Calculated properties

formula & symmetry & theory & remark & result \\
\hline
1L-SnSb$_{2}$Te$_{4}$/1L-MoTe$_{2}$ & - & r2SCAN+rVV10 with HSE06 band edges & this method failed a lab check: barrier for holes & barrier height for holes going from the bottom layer to the top layer -0.114 eV \\
P63mc InN(10-10) on Fm-3m TmN(100) & - & r2SCAN+rVV10 with HSE06 band edges & 4f levels left out & barrier height for holes going from the film to the substrate -0.601 eV; barrier height for electrons going from the substrate to the film -0.852 eV \\
Pd$_{3}$P$_{2}$S$_{8}$(0001) with a WC(11$\bar{2}$0) overlayer & - & r2SCAN+rVV10 with HSE06 band edges & this method failed a lab check: a barrier's change between two metals on one substrate & n-SBH 1.10 eV; p-SBH 1.42 eV \\
CdSe/Zn$_{0.1875}$Cd$_{0.8125}$S$_{0.6875}$Se$_{0.3125}$ heterostructure, coherently strained to (001)-oriented Zn$_{0.125}$Cd$_{0.875}$Se & - & HSE06 + spin-orbit coupling & - & barrier height for electrons going from the first layer to the second layer 0.188 eV; barrier height for holes going from the first layer to the second layer 0.209 eV; calculated bandgap of the first layer 1.37 eV; calculated bandgap of the second layer 1.77 eV \\
InPSb (Sb fraction 0.125)/InP heterostructure, coherently strained to (001)-oriented InP$_{0.875}$Sb$_{0.125}$ & - & HSE06 + spin-orbit coupling & - & barrier height for electrons going from the first layer to the second layer 0.0949 eV; barrier height for holes going from the first layer to the second layer 0.230 eV; calculated bandgap of the first layer 0.915 eV; calculated bandgap of the second layer 1.24 eV \\
a-Nb$_{0.8}$Er$_{0.2}$O$_{2.3}$/GaN & - & r²SCAN & a learned potential made the glass & density of the insulating layer 4.31 g cm⁻³; relative permittivity of the insulating film at optical frequencies 3.59 \\
Al(100)/Mo$_{2}$N(001) interface & - & r2SCAN+rVV10 & - & ideal work of separation (W$_{sep}$) 2.82 J/m²; minimum interfacial distance 2.14 angstrom; contact potential V$_{c}$ 0.627 eV \\
Mo$_{2}$N(001)/monoclinic Ga$_{2}$O$_{3}$(100) interface & - & r2SCAN+rVV10 & - & minimum interfacial distance 2.13 angstrom; dipole-induced potential shift at the interface -0.124 eV \\
film of Mg$_{2}$PN$_{3}$(100) on CaO(100) & - & r2SCAN+rVV10 with HSE06 band edges & - & barrier height for holes going from the film to the substrate 1.21 eV; barrier height for electrons going from the substrate to the film 1.05 eV \\
1L-BiTeCl/1L-PtTeS & - & HSE06 with r2SCAN's spin-orbit shift & - & calculated bandgap of the bottom layer 1.23 eV; calculated bandgap of the top layer 1.54 eV \\
1L-WTeS/1L-WTe$_{2}$ & - & HSE06 with r2SCAN's spin-orbit shift & - & calculated bandgap of the bottom layer 1.14 eV; calculated bandgap of the top layer 1.65 eV \\
Rb$_{2}$Te(111)/Si(111) interface & - & r2SCAN+rVV10 & - & minimum interfacial distance 2.58 angstrom \\
Si$_{0.46875}$Ge$_{0.4375}$Sn$_{0.09375}$/SiGe (Ge fraction 0.28125) heterostructure, coherently strained to (001)-oriented Si$_{0.875}$Sn$_{0.125}$ & - & HSE06 + spin-orbit coupling & - & barrier height for electrons going from the first layer to the second layer -0.279 eV; barrier height for holes going from the first layer to the second layer 0.330 eV; calculated bandgap of the first layer 0.753 eV; calculated bandgap of the second layer 0.803 eV \\
Fm-3m ScSe(100) on Fm-3m Rb2Se(110) & - & r2SCAN+rVV10 & - & minimum interfacial distance 2.76 angstrom; dipole-induced potential shift at the interface 1.44 eV \\
YPt$_{2}$(110)/Er$_{2}$O$_{2}$Se(01$\bar{1}$1) interface & - & r2SCAN+rVV10 & - & minimum interfacial distance 2.17 angstrom; dipole-induced potential shift at the interface 0.899 eV \\
LaTaO$_{4}$(100) with an Al(110) overlayer & - & r2SCAN+rVV10 with HSE06 band edges & this method failed a lab check: a barrier's change between two metals on one substrate & n-SBH 0.226 eV; p-SBH 4.77 eV \\
PtCoO$_{2}$(0001)/ferroelectric orthorhombic ZrO$_{2}$(210) interface & - & r2SCAN+rVV10 & - & minimum interfacial distance 1.99 angstrom; dipole-induced potential shift at the interface 1.29 eV \\
P63/mmc Co(0001) on P42/nmc ZrO2(101) & - & r2SCAN+rVV10 with HSE06 band edges & this method failed a lab check: a barrier's change between two metals on one substrate & n-SBH 2.06 eV; p-SBH 3.63 eV \\
WSe$_{2}$(0001)/SnF$_{4}$(001) interface, coincidence cell 2 & - & r2SCAN+rVV10 & - & ideal work of separation (W$_{sep}$) 0.242 J/m²; minimum interfacial distance 3.08 angstrom; dipole-induced potential shift at the interface -1.83 eV \\
interface between Au(111) and SnO$_{2}$(101) & - & r2SCAN+rVV10 & this method failed a lab check: a work of adhesion's change between two substrates & separation work 1.03 J/m²; interfacial work of adhesion (bounded above by 2γ of the metal) 1.03 J/m²; wetting angle θ 99.3 degrees \\
La$_{3}$Ni$_{6}$Zn$_{5}$ & Immm, no. 71 & r2SCAN+rVV10 & - & work of adhesion to Ru(0001) (r2SCAN+rVV10) 3.04 J/m²; interface energy with Ru(0001) (r2SCAN+rVV10) 1.42 J/m²; wetting ratio W$_{ad}$/2γ with Ru(0001) (r²SCAN+rVV10) 0.471 \\
Ni$_{3}$S$_{2}$(01$\bar{1}$2)/Li$_{2}$CN$_{2}$(101) interface & - & r2SCAN+rVV10 & - & minimum interfacial distance 2.01 angstrom; dipole-induced potential shift at the interface 1.82 eV \\
Na(100)/NiSi(011) interface, coincidence cell 4 & - & r2SCAN+rVV10 & - & ideal work of separation (W$_{sep}$) 1.57 J/m²; minimum interfacial distance 2.71 angstrom; contact potential V$_{c}$ -2.11 eV \\
AlInP$_{2}$(001) [zincblende (100)]/CoAsS(010) interface & - & r2SCAN+rVV10 & - & ideal work of separation (W$_{sep}$) 0.984 J/m²; minimum interfacial distance 2.59 angstrom; dipole-induced potential shift at the interface -0.809 eV \\
hexagonal GaN(10$\bar{1}$0)/As$_{2}$Te$_{3}$(100) interface & - & r2SCAN+rVV10 & - & ideal work of separation (W$_{sep}$) 0.385 J/m²; minimum interfacial distance 2.36 angstrom; dipole-induced potential shift at the interface 0.803 eV \\
P42/mnm Ti2N(210) on P3121 IrGe4(0001) & - & r2SCAN+rVV10 & - & ideal work of separation (W$_{sep}$) 3.56 J/m²; minimum interfacial distance 2.49 angstrom; contact potential V$_{c}$ -0.557 eV \\
ZrTe(10$\bar{1}$1)/PdCu$_{3}$(110) interface & - & r2SCAN+rVV10 & - & ideal work of separation (W$_{sep}$) 2.94 J/m²; minimum interfacial distance 2.64 angstrom; contact potential V$_{c}$ -1.11 eV \\
film of La$_{2}$SiO$_{5}$(10$\bar{1}$) on K$_{2}$HgO$_{2}$(101), coincidence cell 2 & - & r2SCAN+rVV10 with HSE06 band edges & - & barrier height for holes going from the film to the substrate -0.658 eV; barrier height for electrons going from the substrate to the film 2.30 eV \\
film of GaSb(110) on CuAlTe$_{2}$(110) & - & r2SCAN+rVV10 with HSE06 band edges & - & barrier height for holes going from the film to the substrate 0.758 eV; barrier height for electrons going from the substrate to the film -0.738 eV \\
Bi2Te2Se on MoTeS & - & r2SCAN+rVV10 with HSE06 band edges & - & barrier height for electrons going from the bottom layer to the top layer -0.283 eV \\
KNdTe$_{2}$(0001)/rhombohedral Al$_{2}$O$_{3}$(0001) interface & - & r2SCAN+rVV10 & - & ideal work of separation (W$_{sep}$) 0.830 J/m²; minimum interfacial distance 2.45 angstrom; dipole-induced potential shift at the interface -2.02 eV \\
MgAl$_{2}$C$_{2}$(0001) with an AcH$_{2}$(110) overlayer & - & r2SCAN+rVV10 with HSE06 band edges & this method failed a lab check: a barrier's change between two metals on one substrate & n-SBH 1.27 eV; p-SBH 1.26 eV \\